Q: What does HSE06 give for a S-for-O substitution in beta-gallium oxide (charge +1, spin 1/2, on the O site with 3 Ga at a mean 1.91 Å, about C1 symmetry, nucleus: Ga with 6 O at 1.92 to 2.06 Å, 3.25 Å from the atom with the most spin) (remark: this charge is never the stable one; the isotropic part lacks core polarization)?
A: The gallium-69 hyperfine parameter along the principal axis of weakest coupling is -22.4 MHz, the ⁶⁹Ga principal hyperfine coupling constant (second largest in magnitude) is -23.1 MHz and the gallium-69 hyperfine parameter along the principal axis of strongest coupling is -23.9 MHz.

Task: estimate the HSE06 result for As on N's site next to Zn on Ga's site in wurtzite GaN in P63mc (charge 0, spin 1/2, about Cs symmetry, nucleus: Ga with 3 N at 1.92 to 1.93 Å and 1 As at 2.29 Å, 2.29 Å from the atom with the most spin) (remark: the isotropic part lacks core polarization).
Answer: gallium-69 hyperfine parameter along the principal axis of weakest coupling -35.5 MHz, ⁶⁹Ga principal hyperfine coupling constant (second largest in magnitude) -45.8 MHz and gallium-69 hyperfine parameter along the principal axis of strongest coupling -46.0 MHz